Relaxed structures from a DFT study of these cases:
- H2 adsorbed on a full inhibitor layer of (dimethylamino)trimethylsilane (bound by SiMe3(NMe2) → SiC5H14N* + ½ H2; 2.0 per nm²) on bare W(110)
- the reaction C5H14NSi* + H2 → SiMe3(NMe2) + H* at a full inhibitor layer of (dimethylamino)trimethylsilane (bound by SiMe3(NMe2) → SiC5H14N* + ½ H2; 2.0 per nm²) on bare W(110)

They can include metastable forms and reference structures, such as a clean host or a free molecule. Learned potentials proposed many of the starting structures, and made any amorphous part.

A slab (C15H44N3Si3W84), relaxed in r2SCAN+rVV10 with the first 42 atoms held:
149
Lattice="12.9382 0 0 -5.9863 11.47 0 0 0 27.5" pbc="T T F"
W 3.862 0.273 6
W 11.586 0.819 6
W 6.373 1.365 6
W 1.159 1.912 6
W 8.883 2.458 6
W 3.669 3.004 6
W -1.545 3.55 6
W 6.179 4.096 6
W 0.965 4.643 6
W 8.69 5.189 6
W 3.476 5.735 6
W -1.738 6.281 6
W 5.986 6.827 6
W 0.772 7.374 6
W 8.497 7.92 6
W 3.283 8.466 6
W -1.931 9.012 6
W 5.793 9.558 6
W 0.579 10.104 6
W -4.635 10.651 6
W 3.09 11.197 6
W 0 0 8.235
W 7.724 0.546 8.235
W 2.51 1.092 8.235
W 10.235 1.639 8.235
W 5.021 2.185 8.235
W -0.193 2.731 8.235
W 7.531 3.277 8.235
W 2.317 3.823 8.235
W 10.042 4.37 8.235
W 4.828 4.916 8.235
W -0.386 5.462 8.235
W 7.338 6.008 8.235
W 2.124 6.554 8.235
W -3.09 7.101 8.235
W 4.635 7.647 8.235
W -0.579 8.193 8.235
W 7.145 8.739 8.235
W 1.931 9.285 8.235
W -3.283 9.832 8.235
W 4.441 10.378 8.235
W -0.772 10.924 8.235
W 5.805 9.547 10.444
W 3.866 0.269 10.476
W 11.583 0.822 10.467
W 6.367 1.378 10.465
W 1.168 1.917 10.476
W 8.882 2.459 10.487
W 3.67 2.984 10.468
W -1.541 3.553 10.466
W 6.185 4.115 10.473
W 0.956 4.641 10.47
W 8.685 5.183 10.489
W 3.474 5.727 10.46
W -1.744 6.267 10.481
W 5.984 6.831 10.469
W 0.774 7.385 10.482
W 8.49 7.907 10.476
W 3.282 8.472 10.477
W -1.932 9.016 10.468
W 0.582 10.11 10.488
W -4.622 10.669 10.478
W 3.071 11.185 10.472
W 0.025 0.029 12.609
W 10.267 1.647 12.613
W 5.057 2.175 12.6
W 2.3 3.869 12.617
W 4.792 4.924 12.605
W 2.131 6.584 12.616
W -3.105 7.083 12.621
W 4.601 7.671 12.603
W -0.589 8.181 12.625
W 7.135 8.77 12.605
W -3.274 9.822 12.617
W 4.439 10.356 12.616
W -0.748 10.917 12.623
W 7.761 0.507 12.67
W -0.192 2.706 12.665
W 7.551 3.259 12.663
W 9.988 4.378 12.731
W -0.399 5.459 12.654
W 7.308 6.059 12.741
W 2.504 1.093 12.772
W 1.887 9.232 12.814
C 9.401 0.264 14.308
C 0.725 3.677 14.462
H 4.221 10.895 14.5
C 8.929 3.771 14.646
H 1.791 4.121 14.562
H 7.885 3.299 14.703
H 9.957 1.118 14.775
H 0.166 4.504 14.954
H 4.561 1.699 15.147
H 5.096 5.851 15.145
N 7.196 6.091 15.145
N 2.476 1.36 15.158
H 9.513 3.013 15.184
H -2.709 7.201 15.235
N 1.935 9.31 15.205
H 12.345 0.268 15.323
H 6.227 7.96 15.31
H 7.995 8.052 15.316
H 3.599 3.161 15.36
H 6.002 4.345 15.383
H 2.696 7.353 15.415
H 3.931 8.617 15.431
H -0.176 9.532 15.385
H 5.929 0.298 15.533
H 0.418 7.876 15.499
H -4.284 10.876 15.469
H -2.525 11.002 15.533
C 3.666 2.108 15.632
C 5.976 5.406 15.635
Si 0.963 2.25 15.666
C 7.14 7.474 15.672
Si 2.318 11.034 15.664
C 2.528 0.028 15.814
Si 8.68 5.239 15.754
C 2.927 8.362 15.775
C 0.626 8.911 15.785
C -2.871 6.46 16.028
C -0.402 1.042 16.072
H -1.93 5.908 16.12
C 6.772 0.478 16.196
H 6.972 1.553 16.171
H 11.611 1.614 16.193
H 3.785 2.008 16.719
H 5.867 5.525 16.721
H 7.127 7.476 16.773
H 2.492 0.13 16.909
H 2.892 8.37 16.871
H 0.646 8.982 16.882
H -0.184 0.561 17.032
H -3.042 7.001 16.966
H 4.37 10.551 17.051
H 6.503 0.199 17.22
C 3.387 10.998 17.212
C 1.323 3.036 17.343
H 2.049 3.849 17.294
H 0.691 6.299 17.436
H 9.532 0.563 17.535
H 7.557 3.796 17.492
C 8.306 4.591 17.487
H 0.389 3.456 17.729
H 9.228 4.173 17.902
H 2.9 10.475 18.04
H 1.674 2.306 18.079
H 7.975 5.375 18.174
H 0.596 6.288 18.173

A slab (C15H44N3Si3W84), relaxed in r2SCAN+rVV10 with the first 42 atoms held:
149
Lattice="12.9382 0 0 -5.9863 11.47 0 0 0 27.5" pbc="T T F"
W 3.862 0.273 6
W 11.586 0.819 6
W 6.373 1.365 6
W 1.159 1.912 6
W 8.883 2.458 6
W 3.669 3.004 6
W -1.545 3.55 6
W 6.179 4.096 6
W 0.965 4.643 6
W 8.69 5.189 6
W 3.476 5.735 6
W -1.738 6.281 6
W 5.986 6.827 6
W 0.772 7.374 6
W 8.497 7.92 6
W 3.283 8.466 6
W -1.931 9.012 6
W 5.793 9.558 6
W 0.579 10.104 6
W -4.635 10.651 6
W 3.09 11.197 6
W 0 0 8.235
W 7.724 0.546 8.235
W 2.51 1.092 8.235
W 10.235 1.639 8.235
W 5.021 2.185 8.235
W -0.193 2.731 8.235
W 7.531 3.277 8.235
W 2.317 3.823 8.235
W 10.042 4.37 8.235
W 4.828 4.916 8.235
W -0.386 5.462 8.235
W 7.338 6.008 8.235
W 2.124 6.554 8.235
W -3.09 7.101 8.235
W 4.635 7.647 8.235
W -0.579 8.193 8.235
W 7.145 8.739 8.235
W 1.931 9.285 8.235
W -3.283 9.832 8.235
W 4.441 10.378 8.235
W -0.772 10.924 8.235
W 5.806 9.549 10.442
W 3.869 0.268 10.472
W 11.586 0.826 10.472
W 6.369 1.378 10.465
W 1.166 1.918 10.477
W 8.884 2.459 10.489
W 3.668 2.986 10.47
W -1.544 3.549 10.466
W 6.183 4.113 10.473
W 0.955 4.637 10.474
W 8.683 5.183 10.489
W 3.472 5.724 10.461
W -1.745 6.263 10.484
W 5.98 6.83 10.468
W 0.775 7.386 10.478
W 8.49 7.906 10.474
W 3.281 8.473 10.477
W -1.932 9.014 10.466
W 0.585 10.11 10.487
W -4.623 10.669 10.475
W 3.073 11.187 10.474
W 0.031 0.031 12.612
W 10.276 1.652 12.621
W 5.064 2.175 12.604
W 2.291 3.863 12.634
W 4.785 4.921 12.606
W -0.412 5.476 12.631
W 2.118 6.572 12.616
W -3.114 7.087 12.626
W 4.595 7.671 12.596
W -0.591 8.187 12.624
W 7.134 8.771 12.601
W -3.271 9.814 12.614
W 4.44 10.358 12.613
W -0.737 10.911 12.615
W 7.77 0.508 12.674
W 2.528 1.077 12.75
W -0.18 2.711 12.691
W 7.549 3.261 12.662
W 9.984 4.379 12.737
W 7.3 6.063 12.734
W 1.89 9.228 12.814
C 9.416 0.262 14.313
H 4.252 10.905 14.495
C 0.807 3.508 14.553
H 1.856 3.98 14.624
H 7.824 3.366 14.696
C 8.886 3.8 14.652
H 9.968 1.125 14.777
H 4.678 1.695 15.04
N 2.612 1.246 15.13
H 0.242 4.31 15.06
H 5.053 5.837 15.106
N 7.15 6.11 15.129
H 9.429 3.022 15.2
H -2.843 7.306 15.199
N 1.961 9.293 15.208
H 6.638 11.451 15.24
H 6.15 7.963 15.279
H 7.915 8.085 15.288
H 3.648 3.096 15.356
H 5.98 4.347 15.374
H 2.724 7.334 15.392
H 3.959 8.599 15.405
H -0.149 9.502 15.405
H -4.036 10.716 15.4
H -2.284 10.934 15.432
H 0.457 7.849 15.52
H 5.973 0.277 15.576
C 3.781 2.038 15.577
C 5.935 5.411 15.611
C 7.069 7.495 15.646
Si 1.084 2.056 15.704
Si 8.644 5.282 15.749
Si 2.357 11.012 15.677
C -3.236 11.373 15.745
C 2.959 8.339 15.757
C 0.659 8.887 15.8
C -0.21 0.745 16.02
C -2.942 6.552 15.99
H 11.753 1.222 16.131
H -1.972 6.053 16.055
C 6.822 0.458 16.23
H 7.023 1.532 16.202
H -1.624 3.618 16.232
H 3.962 1.9 16.651
H 5.81 5.542 16.694
H 7.054 7.505 16.746
H -3.254 11.44 16.842
H -3.119 7.084 16.932
H 2.939 8.339 16.854
H 0.688 8.963 16.897
H 0.021 0.235 16.962
H -1.634 3.613 16.977
H 4.421 10.5 17.039
C 3.444 10.955 17.212
H 6.562 0.179 17.257
C 1.455 2.748 17.421
H 2.138 3.6 17.394
H 9.602 0.515 17.541
H 7.536 3.86 17.51
C 8.26 4.678 17.495
H 0.523 3.091 17.876
H 9.181 4.308 17.953
H 2.96 10.43 18.04
H 1.879 1.994 18.092
H 7.882 5.476 18.142

A slab (C10H29N2Si2W84), relaxed in r2SCAN+rVV10 with the first 42 atoms held:
127
Lattice="12.9382 0 0 -5.9863 11.47 0 0 0 27.5" pbc="T T F"
W 3.862 0.273 6
W 11.586 0.819 6
W 6.373 1.365 6
W 1.159 1.912 6
W 8.883 2.458 6
W 3.669 3.004 6
W -1.545 3.55 6
W 6.179 4.096 6
W 0.965 4.643 6
W 8.69 5.189 6
W 3.476 5.735 6
W -1.738 6.281 6
W 5.986 6.827 6
W 0.772 7.374 6
W 8.497 7.92 6
W 3.283 8.466 6
W -1.931 9.012 6
W 5.793 9.558 6
W 0.579 10.104 6
W -4.635 10.651 6
W 3.09 11.197 6
W 0 0 8.235
W 7.724 0.546 8.235
W 2.51 1.092 8.235
W 10.235 1.639 8.235
W 5.021 2.185 8.235
W -0.193 2.731 8.235
W 7.531 3.277 8.235
W 2.317 3.823 8.235
W 10.042 4.37 8.235
W 4.828 4.916 8.235
W -0.386 5.462 8.235
W 7.338 6.008 8.235
W 2.124 6.554 8.235
W -3.09 7.101 8.235
W 4.635 7.647 8.235
W -0.579 8.193 8.235
W 7.145 8.739 8.235
W 1.931 9.285 8.235
W -3.283 9.832 8.235
W 4.441 10.378 8.235
W -0.772 10.924 8.235
W 5.806 9.546 10.449
W 3.862 0.271 10.473
W 11.581 0.819 10.47
W 6.361 1.368 10.462
W 1.161 1.919 10.479
W 8.877 2.448 10.478
W 3.664 2.989 10.472
W -1.549 3.548 10.473
W 6.181 4.098 10.466
W 0.959 4.643 10.473
W 8.688 5.187 10.477
W 3.476 5.732 10.461
W -1.734 6.28 10.482
W 5.988 6.826 10.474
W 0.779 7.391 10.479
W 8.5 7.919 10.472
W 3.287 8.474 10.48
W -1.932 9.013 10.474
W 0.582 10.113 10.484
W -4.624 10.668 10.481
W 3.073 11.186 10.482
W 0.014 0.022 12.609
W 5.036 2.181 12.6
W 7.527 3.296 12.633
W 2.297 3.875 12.622
W 10.009 4.358 12.647
W 4.803 4.925 12.625
W 7.329 6.005 12.644
W 2.146 6.589 12.613
W 4.636 7.66 12.628
W -0.572 8.215 12.626
W 7.155 8.738 12.613
W -3.269 9.818 12.625
W 4.445 10.365 12.618
W -0.748 10.924 12.626
W 7.747 0.528 12.665
W 10.238 1.689 12.658
W -0.192 2.703 12.675
W -0.379 5.492 12.669
W -3.101 7.105 12.661
W 2.51 1.092 12.77
W 1.907 9.243 12.819
H -2.104 5.691 13.751
C 9.392 0.282 14.31
C 0.744 3.64 14.483
H 4.226 10.939 14.51
H 1.797 4.097 14.586
H 9.899 1.183 14.767
H 0.174 4.45 14.983
N 2.502 1.339 15.145
H 4.586 1.703 15.11
N 1.995 9.303 15.199
H 12.403 0.213 15.301
H 3.613 3.153 15.356
H 2.854 7.381 15.392
H 4.03 8.697 15.413
H -0.124 9.419 15.406
H 5.899 0.197 15.509
H 0.558 7.796 15.54
H -4.232 10.841 15.461
H -2.474 10.991 15.514
C 3.691 2.097 15.609
Si 0.99 2.211 15.683
Si 2.316 11.038 15.669
C 2.574 0.004 15.798
C 3.037 8.397 15.754
C 0.713 8.846 15.802
C -0.365 0.986 16.058
H 6.889 1.52 16.09
C 6.735 0.44 16.161
H 11.638 1.543 16.166
H 3.829 1.984 16.692
H 3.007 8.399 16.85
H 2.544 0.106 16.892
H 0.744 8.939 16.897
H -0.154 0.496 17.014
H 4.361 10.614 17.079
H 6.477 0.19 17.195
C 3.367 11.038 17.225
H 2.066 3.815 17.301
C 1.348 2.995 17.356
H 9.48 0.606 17.547
H 0.41 3.406 17.744
H 2.881 10.504 18.047
H 1.709 2.273 18.093

A slab (C10H29N2Si2W84), relaxed in r2SCAN+rVV10 with the first 42 atoms held:
127
Lattice="12.9382 0 0 -5.9863 11.47 0 0 0 27.5" pbc="T T F"
W 3.862 0.273 6
W 11.586 0.819 6
W 6.373 1.365 6
W 1.159 1.912 6
W 8.883 2.458 6
W 3.669 3.004 6
W -1.545 3.55 6
W 6.179 4.096 6
W 0.965 4.643 6
W 8.69 5.189 6
W 3.476 5.735 6
W -1.738 6.281 6
W 5.986 6.827 6
W 0.772 7.374 6
W 8.497 7.92 6
W 3.283 8.466 6
W -1.931 9.012 6
W 5.793 9.558 6
W 0.579 10.104 6
W -4.635 10.651 6
W 3.09 11.197 6
W 0 0 8.235
W 7.724 0.546 8.235
W 2.51 1.092 8.235
W 10.235 1.639 8.235
W 5.021 2.185 8.235
W -0.193 2.731 8.235
W 7.531 3.277 8.235
W 2.317 3.823 8.235
W 10.042 4.37 8.235
W 4.828 4.916 8.235
W -0.386 5.462 8.235
W 7.338 6.008 8.235
W 2.124 6.554 8.235
W -3.09 7.101 8.235
W 4.635 7.647 8.235
W -0.579 8.193 8.235
W 7.145 8.739 8.235
W 1.931 9.285 8.235
W -3.283 9.832 8.235
W 4.441 10.378 8.235
W -0.772 10.924 8.235
W 5.806 9.546 10.449
W 3.861 0.271 10.473
W 11.581 0.819 10.47
W 6.36 1.369 10.462
W 1.161 1.919 10.479
W 8.877 2.448 10.477
W 3.665 2.988 10.471
W -1.549 3.549 10.474
W 6.182 4.099 10.466
W 0.958 4.643 10.472
W 8.689 5.187 10.477
W 3.477 5.732 10.461
W -1.735 6.281 10.481
W 5.988 6.826 10.474
W 0.779 7.391 10.48
W 8.5 7.919 10.473
W 3.288 8.474 10.48
W -1.932 9.014 10.474
W 0.582 10.113 10.484
W -4.624 10.668 10.481
W 3.072 11.186 10.482
W 0.013 0.022 12.609
W 5.035 2.182 12.599
W 7.526 3.296 12.633
W 2.3 3.875 12.619
W 10.008 4.357 12.648
W 4.803 4.925 12.626
W 7.329 6.005 12.645
W 2.148 6.591 12.613
W 4.636 7.661 12.628
W -0.572 8.213 12.626
W 7.155 8.738 12.614
W -3.269 9.819 12.625
W 4.446 10.365 12.618
W -0.749 10.925 12.627
W 7.746 0.529 12.664
W 10.236 1.689 12.658
W -0.194 2.703 12.671
W -0.375 5.488 12.673
W -3.099 7.105 12.66
W 2.507 1.095 12.773
W 1.906 9.244 12.819
H -2.106 5.693 13.751
C 9.389 0.282 14.309
C 0.736 3.665 14.467
H 4.222 10.939 14.51
H 1.794 4.113 14.574
H 9.896 1.183 14.766
H 0.172 4.482 14.967
N 2.485 1.356 15.147
H 4.571 1.703 15.127
N 1.995 9.303 15.199
H 12.38 0.244 15.313
H 3.609 3.162 15.354
H 2.86 7.384 15.396
H 4.032 8.703 15.41
H -0.124 9.411 15.407
H 5.891 0.192 15.502
H 0.564 7.792 15.544
H -4.262 10.864 15.468
H -2.504 11.003 15.529
C 3.677 2.107 15.617
Si 0.974 2.239 15.675
Si 2.31 11.039 15.667
C 2.546 0.024 15.807
C 3.041 8.401 15.755
C 0.716 8.842 15.804
C -0.387 1.024 16.062
H 6.877 1.518 16.083
C 6.726 0.438 16.154
H 11.62 1.587 16.162
H 3.804 2.002 16.701
H 2.51 0.13 16.9
H 3.014 8.406 16.85
H 0.747 8.937 16.899
H -0.179 0.545 17.024
H 4.353 10.621 17.083
H 6.467 0.188 17.188
C 3.358 11.045 17.225
C 1.333 3.038 17.342
H 2.057 3.852 17.281
H 9.47 0.615 17.543
H 0.397 3.458 17.721
H 2.871 10.515 18.048
H 1.687 2.32 18.087

A slab (C10H29N2Si2W84), relaxed in r2SCAN+rVV10 with the first 42 atoms held:
127
Lattice="12.9382 0 0 -5.9863 11.47 0 0 0 27.5" pbc="T T F"
W 3.862 0.273 6
W 11.586 0.819 6
W 6.373 1.366 6
W 1.159 1.912 6
W 8.883 2.458 6
W 3.669 3.004 6
W -1.545 3.55 6
W 6.18 4.096 6
W 0.966 4.643 6
W 8.69 5.189 6
W 3.476 5.735 6
W -1.738 6.281 6
W 5.986 6.827 6
W 0.772 7.374 6
W 8.497 7.92 6
W 3.283 8.466 6
W -1.931 9.012 6
W 5.793 9.558 6
W 0.579 10.104 6
W -4.635 10.651 6
W 3.09 11.197 6
W 0 0 8.235
W 7.724 0.546 8.235
W 2.51 1.092 8.235
W 10.235 1.639 8.235
W 5.021 2.185 8.235
W -0.193 2.731 8.235
W 7.531 3.277 8.235
W 2.317 3.823 8.235
W 10.042 4.37 8.235
W 4.828 4.916 8.235
W -0.386 5.462 8.235
W 7.338 6.008 8.235
W 2.124 6.554 8.235
W -3.09 7.1 8.235
W 4.635 7.647 8.235
W -0.579 8.193 8.235
W 7.145 8.739 8.235
W 1.931 9.285 8.235
W -3.283 9.832 8.235
W 4.442 10.378 8.235
W -0.772 10.924 8.235
W 5.805 9.545 10.448
W 3.86 0.269 10.472
W 11.579 0.821 10.469
W 6.36 1.366 10.46
W 1.16 1.919 10.478
W 8.877 2.448 10.477
W 3.665 2.984 10.47
W -1.549 3.549 10.475
W 6.183 4.098 10.465
W 0.957 4.642 10.471
W 8.689 5.189 10.48
W 3.478 5.729 10.459
W -1.735 6.283 10.479
W 5.987 6.825 10.475
W 0.78 7.39 10.478
W 8.5 7.92 10.475
W 3.288 8.472 10.48
W -1.931 9.015 10.471
W 0.581 10.11 10.484
W -4.626 10.671 10.48
W 3.072 11.184 10.481
W 0.004 0.037 12.607
W 5.034 2.169 12.598
W 7.513 3.272 12.629
W 2.305 3.868 12.618
W 4.817 4.917 12.625
W 2.157 6.583 12.609
W 4.645 7.648 12.626
W -0.586 8.188 12.625
W 7.15 8.755 12.614
W -3.278 9.823 12.622
W 4.442 10.362 12.617
W -0.753 10.915 12.627
W 7.742 0.517 12.665
W 10.228 1.691 12.658
W -0.2 2.716 12.673
W 10.01 4.358 12.657
W -0.38 5.483 12.65
W 7.323 6.002 12.667
W -3.091 7.114 12.655
W 2.497 1.095 12.78
W 1.904 9.233 12.82
H 9.033 5.785 13.753
C 9.38 0.273 14.307
C 0.728 3.684 14.46
H 4.219 10.934 14.507
H 1.793 4.123 14.562
H 9.884 1.174 14.768
H 0.17 4.507 14.956
H 4.557 1.684 15.145
N 2.467 1.364 15.152
N 1.995 9.288 15.194
H 12.351 0.282 15.326
H 3.612 3.156 15.357
H 2.864 7.371 15.39
H 4.034 8.693 15.405
H -0.125 9.39 15.405
H 5.882 0.171 15.509
H 0.567 7.772 15.542
H -4.305 10.881 15.476
H -2.546 10.999 15.537
C 3.665 2.102 15.626
Si 0.962 2.263 15.676
C 3.044 8.388 15.749
Si 2.304 11.025 15.665
C 2.51 0.031 15.814
C 0.717 8.823 15.801
C -0.41 1.063 16.071
H 6.867 1.499 16.088
C 6.719 0.417 16.159
H 11.602 1.636 16.167
H 3.782 2.001 16.712
H 3.016 8.392 16.845
H 2.476 0.139 16.907
H 0.749 8.92 16.896
H -0.206 0.588 17.036
H 4.353 10.614 17.075
H 6.463 0.166 17.194
C 3.355 11.03 17.222
C 1.33 3.071 17.336
H 2.064 3.876 17.27
H 9.461 0.599 17.543
H 0.399 3.506 17.711
H 2.874 10.493 18.043
H 1.674 2.355 18.088
